Simulation summary

[PET-MAD-S 1.6+D3(BJ) (machine-learned potential)] monoclinic hafnium zirconium tin selenide HfZrSn2Se8 (space group C2): cell volume per atom = 31.2 Å³ per atom